Within hybrid DFT (HSE06), N-decorated O vacancy near the interface of amorphous HfO₂ on amorphous InGa₃Zn₂O₈ (in the amorphous HfO₂, 1.0 Å away from interface 1) (remark: one site in one model; includes a wider rearrangement of the stack; a lower structure may be missing; the defect moves or rebonds away from this site; not checked against measurements) is found to have a reaction energy for defect passivation using N₂ molecules as source or sink of atoms, Fermi level at the middle of the amorphous InGa₃Zn₂O₈ band gap (exothermic negative) of -0.17 eV and an energy change on passivation from NH₃, evolving 3/2 H₂, with the Fermi level at midgap of amorphous InGa₃Zn₂O₈ (exothermic < 0) of 0.94 eV.